compound, space group, system, experiment, method, result
tetragonal sodium lanthanum tin oxide NaLaSn₂O₆, "P4/mmm, #123", -, -, DFT-PBEsol, C33 295.3 GPa; C44 63.25 GPa; polycrystalline Poisson's ratio ν (Hill average) 0.286; isotropic aggregate VP 6.531 km s⁻¹; transverse acoustic velocity vT in polycrystalline form 3.575 km s⁻¹; Debye temperature (elastic) 502.3 K
rorisite (CaFCl), -, -, -, AM05, C33 69.53 GPa; C44 32.35 GPa; polycrystalline Poisson's ratio ν (Hill average) 0.282; isotropic aggregate VP 5.504 km s⁻¹; transverse acoustic velocity vT in polycrystalline form 3.033 km s⁻¹; Debye temperature (elastic) 390.7 K
hexagonal gallium phosphide GaP, "P6₃mc, #186", fixed GaAs cell, "unstrained GaP (F-43m): Poisson's ratio 0.31 (single crystal), longitudinal speed of sound 6.32 km/s (298 K), transverse speed of sound 3.75 km/s, Debye temperature 446 K (300 K)", DFT-PBEsol, C33 125.8 GPa; C44 39.06 GPa; polycrystalline Poisson's ratio ν (Hill average) 0.132; isotropic aggregate VP 5.394 km s⁻¹; transverse acoustic velocity vT in polycrystalline form 3.511 km s⁻¹; Debye temperature (elastic) 405.1 K
trigonal SnHfSSe₃, "P3m1, #156", -, -, PBE+D3(BJ), C33 38.82 GPa; C44 11.40 GPa; polycrystalline Poisson's ratio ν (Hill average) 0.232
tetragonal GaH₂F, "P4/mmm, #123", -, -, PW91, C33 259.5 GPa; C44 20.17 GPa; polycrystalline Poisson's ratio ν (Hill average) 0.242; isotropic aggregate VP 6.042 km s⁻¹; transverse acoustic velocity vT in polycrystalline form 3.523 km s⁻¹; Debye temperature (elastic) 508.1 K
trigonal magnesium zinc cadmium selenide Mg₃Zn₂CdSe₆, "P31m, #157", -, -, r2SCAN+D4, C33 93.44 GPa; C44 16.56 GPa; polycrystalline Poisson's ratio ν (Hill average) 0.344; isotropic aggregate VP 4.342 km s⁻¹; transverse acoustic velocity vT in polycrystalline form 2.120 km s⁻¹; Debye temperature (elastic) 241.9 K
MgSnN2, P3m1, on the lattice of MgGeN2, -, DFT-PBEsol, C33 332.7 GPa; C44 22.62 GPa; polycrystalline Poisson's ratio ν (Hill average) 0.414; isotropic aggregate VP 7.046 km s⁻¹; transverse acoustic velocity vT in polycrystalline form 2.696 km s⁻¹; Debye temperature (elastic) 397.9 K
trigonal Mg₃SSeTe, "P3m1, #156", -, -, DFT-r2SCAN, C33 80.52 GPa; C44 13.46 GPa; polycrystalline Poisson's ratio ν (Hill average) 0.342; isotropic aggregate VP 4.670 km s⁻¹; transverse acoustic velocity vT in polycrystalline form 2.289 km s⁻¹; Debye temperature (elastic) 254.0 K